Calculated properties

Pb3GeO5 (P21) was studied in r²SCAN, where its strongest infrared line wavenumber equals 663 1/cm, its band strength A of the most intense IR absorption equals 873 km/mol, its total infrared intensity equals 7201 km/mol and its highest polar LO phonon frequency equals 765 1/cm.

Within r2SCAN+rVV10 and r2SCAN, NaBrO2·3H2O (P-1) is found to have a strongest infrared line wavenumber of 3421 1/cm, a band strength A of the most intense IR absorption of 2091 km/mol, a total infrared intensity of 10023 km/mol and a highest polar LO phonon frequency of 3579 1/cm.

Within r2SCAN+rVV10 and r2SCAN, Pb3O2I2 (Pnma) is found to have a strongest infrared line wavenumber of 352 1/cm, a band strength A of the most intense IR absorption of 1236 km/mol, a total infrared intensity of 4013 km/mol and a highest polar LO phonon frequency of 481 1/cm.

Within r2SCAN+rVV10 and r2SCAN, orthorhombic AuRbS (Cmcm, #63) is found to have a strongest infrared line wavenumber of 320 1/cm, a band strength A of the most intense IR absorption of 104 km/mol, a total infrared intensity of 265 km/mol and a highest polar LO phonon frequency of 345 1/cm.

tetragonal Pr$_{4}$Na$_{5}$Si$_{4}$O$_{16}$F (I$\bar{4}$, #82) was studied in r²SCAN, where its strongest infrared line wavenumber equals 927 1/cm, its band strength A of the most intense IR absorption equals 4192 km/mol, its total infrared intensity equals 18064 km/mol and its highest polar LO phonon frequency equals 1028 1/cm.

Within r²SCAN, rhombohedral Rb$_{2}$CdSe$_{2}$O$_{6}$ (R$\bar{3}$m, #166) is found to have a strongest infrared line wavenumber of 722 1/cm, a band strength A of the most intense IR absorption of 2953 km/mol, a total infrared intensity of 4430 km/mol and a highest polar LO phonon frequency of 814 1/cm.

Within r2SCAN+rVV10 and r2SCAN, orthorhombic Rb$_{2}$Se$_{3}$ (Cmc2$_{1}$, #36) is found to have a strongest infrared line wavenumber of 236 1/cm, a band strength A of the most intense IR absorption of 154 km/mol, a total infrared intensity of 352 km/mol and a highest polar LO phonon frequency of 252 1/cm.

rhombohedral Ta$_{3}$AsP$_{6}$O$_{24}$ (R3, #146) was studied in r²SCAN, where its strongest infrared line wavenumber equals 932 1/cm, its band strength A of the most intense IR absorption equals 12891 km/mol, its total infrared intensity equals 50750 km/mol and its highest polar LO phonon frequency equals 1259 1/cm.

monoclinic Co$_{2}$La$_{3}$CaO$_{8}$ (Cm, #8) was studied in r2SCAN+U and HSE06, where its strongest infrared line wavenumber equals 258 1/cm, its band strength A of the most intense IR absorption equals 2798 km/mol, its total infrared intensity equals 11617 km/mol and its highest polar LO phonon frequency equals 711 1/cm.

Within r²SCAN, MgZn4S5 (P3m1) is found to have a strongest infrared line wavenumber of 267 1/cm, a band strength A of the most intense IR absorption of 889 km/mol, a total infrared intensity of 2950 km/mol and a highest polar LO phonon frequency of 421 1/cm.

DyCuOSe (P4/nmm) was studied in r²SCAN, where its strongest infrared line wavenumber equals 374 1/cm, its band strength A of the most intense IR absorption equals 1257 km/mol, its total infrared intensity equals 2363 km/mol and its highest polar LO phonon frequency equals 574 1/cm.

Within r2SCAN+rVV10 and r2SCAN, monoclinic BaSn$_{2}$O$_{4}$H$_{2}$ (P2$_{1}$/m, #11) is found to have a strongest infrared line wavenumber of 3335 1/cm, a band strength A of the most intense IR absorption of 2257 km/mol, a total infrared intensity of 6853 km/mol and a highest polar LO phonon frequency of 3667 1/cm.

trigonal ZnMgO$_{2}$ (P3m1, #156) was studied in r²SCAN, where its strongest infrared line wavenumber equals 292 1/cm, its band strength A of the most intense IR absorption equals 949 km/mol, its total infrared intensity equals 2268 km/mol and its highest polar LO phonon frequency equals 737 1/cm.

ZnMnCr4S8 (F-43m) was studied in r2SCAN and HSE06, where its strongest infrared line wavenumber equals 317 1/cm, its band strength A of the most intense IR absorption equals 2563 km/mol, its total infrared intensity equals 4128 km/mol and its highest polar LO phonon frequency equals 395 1/cm.

Within r²SCAN, BaGe4O9 (P321) is found to have a strongest infrared line wavenumber of 559 1/cm, a band strength A of the most intense IR absorption of 1474 km/mol, a total infrared intensity of 8813 km/mol and a highest polar LO phonon frequency of 901 1/cm.

monoclinic SnZrS$_{4}$ (C2/m, #12) was studied in r2SCAN+rVV10 and r2SCAN, where its strongest infrared line wavenumber equals 153 1/cm, its band strength A of the most intense IR absorption equals 1719 km/mol, its total infrared intensity equals 4045 km/mol and its highest polar LO phonon frequency equals 352 1/cm.

Within r2SCAN+rVV10 and r2SCAN, orthorhombic Ag$_{2}$SiTe$_{3}$ (Cmc2$_{1}$, #36) is found to have a strongest infrared line wavenumber of 272 1/cm, a band strength A of the most intense IR absorption of 311 km/mol, a total infrared intensity of 998 km/mol and a highest polar LO phonon frequency of 378 1/cm.

rhombohedral Ni$_{5}$Ba$_{6}$O$_{15}$ (R32, #155) was studied in PBEsol+U, where its strongest infrared line wavenumber equals 547 1/cm, its band strength A of the most intense IR absorption equals 2525 km/mol, its total infrared intensity equals 14851 km/mol and its highest polar LO phonon frequency equals 652 1/cm.

hexagonal AgSrP (P6$_{3}$/mmc, #194) was studied in r²SCAN, where its strongest infrared line wavenumber equals 232 1/cm, its band strength A of the most intense IR absorption equals 725 km/mol, its total infrared intensity equals 1166 km/mol and its highest polar LO phonon frequency equals 275 1/cm.

Within r2SCAN+U+rVV10 and HSE06, monoclinic CrRbCl$_{3}$ (C2/c, #15) is found to have a strongest infrared line wavenumber of 312 1/cm, a band strength A of the most intense IR absorption of 110 km/mol, a total infrared intensity of 532 km/mol and a highest polar LO phonon frequency of 341 1/cm.

Within r2SCAN+rVV10 and r2SCAN, GaSbS3 (Pnma) is found to have a strongest infrared line wavenumber of 113 1/cm, a band strength A of the most intense IR absorption of 943 km/mol, a total infrared intensity of 2393 km/mol and a highest polar LO phonon frequency of 411 1/cm.

Within r²SCAN, orthorhombic SnSr$_{2}$Se$_{3}$F$_{2}$ (Pnma, #62) is found to have a strongest infrared line wavenumber of 232 1/cm, a band strength A of the most intense IR absorption of 693 km/mol, a total infrared intensity of 2041 km/mol and a highest polar LO phonon frequency of 341 1/cm.

Within r²SCAN, monoclinic rubidium 2-thiobarbiturate (C2/m, #12) is found to have a strongest infrared line wavenumber of 3074 1/cm, a band strength A of the most intense IR absorption of 4930 km/mol, a total infrared intensity of 12239 km/mol and a highest polar LO phonon frequency of 3222 1/cm.

monoclinic BaAs$_{2}$O$_{6}$ (C2/c, #15) was studied in r²SCAN, where its strongest infrared line wavenumber equals 547 1/cm, its band strength A of the most intense IR absorption equals 706 km/mol, its total infrared intensity equals 4932 km/mol and its highest polar LO phonon frequency equals 957 1/cm.